Computed values

Within DFT-PBE, YScPb (No. 139) ((001) biaxial strain, ε = -1.5%) is found to have a density of states within about 0.2 eV of the Fermi energy of 1.361 states/eV per atom, an E(ε) − E(0) of 5.109 meV per atom and a mean in-plane stress σ_∥ (positive = tensile) of -1.966 GPa.
Within rev-vdW-DF2, WReS4 (No. 187) is found to have a density of states within about 0.2 eV of the Fermi energy of 0.632 states/eV per atom.
Y4BiAsO4 (C2/m) (-3% uniaxial strain along [010]) was studied in vdW-DF, where its density of states within about 0.2 eV of the Fermi energy equals 0.143 states/eV per atom, its E(ε) − E(0) equals 5.423 meV per atom and its applied uniaxial stress (σ > 0 for tension) equals -2.700 GPa.
MgLi5P (P4/mmm) was studied in DFT-PBEsol, where its density of states within about 0.2 eV of the Fermi energy equals 0.320 states/eV per atom.
Within SCAN, hcp Zn (No. 194) is found to have a density of states within about 0.2 eV of the Fermi energy of 0.173 states/eV per atom and a mean magnitude of the group velocity on the Fermi surface of 15.39 10⁵ m/s.
HfTiN2 (R3m) was studied in WC, where its density of states within about 0.2 eV of the Fermi energy equals 0.383 states/eV per atom and its mean magnitude of the group velocity on the Fermi surface equals 4.803 10⁵ m/s.
GaInAsSb (No. 12) (at p = 6 GPa) was studied in SCAN, where its density of states within about 0.2 eV of the Fermi energy equals 0.341 states/eV per atom.
Within DFT-PBEsol, Mn (Im-3m) is found to have a density of states within about 0.2 eV of the Fermi energy of 2.018 states/eV per atom, a mean magnitude of the group velocity on the Fermi surface of 2.897 10⁵ m/s, a spin polarization ratio near the Fermi energy of 36.25 %, a Hill-averaged shear modulus G_H of 53.11 GPa, a VRH Young's modulus of 149.0 GPa and a c11 of 263.3 GPa. Measurements on Mn (I-43m) find a Young's modulus of 195 GPa. Measurements on Mn (α, cubic, I-43m) find a shear modulus of 78 GPa.
Au4In3Sn (No. 25) (uniaxial strain ε = -3.6% along [001]) was studied in DFT-PBE, where its density of states within about 0.2 eV of the Fermi energy equals 0.327 states/eV per atom and its applied uniaxial stress (σ > 0 for tension) equals -1.896 GPa.
Within DFT-PBEsol, NaSb2 (No. 227) (fixed NaBi2 cell) (remark: doubtful) is found to have a density of states within about 0.2 eV of the Fermi energy of 0.379 states/eV per atom.
Within DFT-PBEsol, HfTaC2 (P-4m2) (+1% biaxial strain in the (100) plane) is found to have a density of states within about 0.2 eV of the Fermi energy of 0.332 states/eV per atom, a mean magnitude of the group velocity on the Fermi surface of 5.953 10⁵ m/s, an E(ε) − E(0) of 2.901 meV per atom and a mean in-plane stress σ_∥ (positive = tensile) of 3.250 GPa.
Within DFT-PBEsol, Cd5SeTe4 (No. 139) (uniaxial strain ε = +1% along [110]) is found to have a density of states within about 0.2 eV of the Fermi energy of 0.440 states/eV per atom, an E(ε) − E(0) of 0.646 meV per atom and an applied uniaxial stress (σ > 0 for tension) of 0.836 GPa.
MoMn5Ir2 (No. 38) ((010) biaxial strain, ε = +0.8%) was studied in DFT-PBEsol, where its density of states within about 0.2 eV of the Fermi energy equals 1.129 states/eV per atom, its E(ε) − E(0) equals 2.712 meV per atom and its mean in-plane stress σ_∥ (positive = tensile) equals 4.747 GPa.
Within PBE+D3(BJ), Au2AgIn2 (No. 156) (at p = 6 GPa) is found to have a density of states within about 0.2 eV of the Fermi energy of 0.347 states/eV per atom.
Within DFT-PBEsol, Ru2Nb3N5 (No. 166) is found to have a density of states within about 0.2 eV of the Fermi energy of 0.332 states/eV per atom.
In2SbBi (No. 11) ((001) biaxial strain, ε = +0.8%) was studied in DFT-PBEsol, where its density of states within about 0.2 eV of the Fermi energy equals 0.267 states/eV per atom and its mean in-plane stress σ_∥ (positive = tensile) equals 0.438 GPa.
Cs2AuBiI6 (P4/mmm) was studied in revPBE (remark: doubtful), where its density of states within about 0.2 eV of the Fermi energy equals 0.198 states/eV per atom.
Within rev-vdW-DF2, Sn2Si3C4Ge (No. 156) (-2.25% (0001) biaxial strain, out-of-plane dimension fixed) is found to have a density of states within about 0.2 eV of the Fermi energy of 0.145 states/eV per atom, an E(ε) − E(0) of 17.33 meV per atom and a mean in-plane stress σ_∥ (positive = tensile) of -8.770 GPa.
VSe2 (No. 164) (at p = 3 GPa) was studied in DFT (LDA), where its density of states within about 0.2 eV of the Fermi energy equals 0.787 states/eV per atom and its mean magnitude of the group velocity on the Fermi surface equals 3.069 10⁵ m/s.
AgAu2Ga (No. 216) was studied in DFT-PBEsol, where its density of states within about 0.2 eV of the Fermi energy equals 0.360 states/eV per atom and its mean magnitude of the group velocity on the Fermi surface equals 9.023 10⁵ m/s.
Within DFT-r2SCAN, Ta4VN5 (No. 187) is found to have a density of states within about 0.2 eV of the Fermi energy of 0.046 states/eV per atom.
Within DFT-PBEsol, Sn2ZnO3 (Immm) is found to have a density of states within about 0.2 eV of the Fermi energy of 0.132 states/eV per atom.
Within DFT-r2SCAN, Cu2TlSe2 (I4/mmm) (+3% uniaxial strain along [100]) is found to have a density of states within about 0.2 eV of the Fermi energy of 0.509 states/eV per atom, an E(ε) − E(0) of 3.605 meV per atom and an applied uniaxial stress (σ > 0 for tension) of 1.838 GPa.
Within DFT-PBE, TiMoSi4 (No. 38) is found to have a density of states within about 0.2 eV of the Fermi energy of 0.612 states/eV per atom.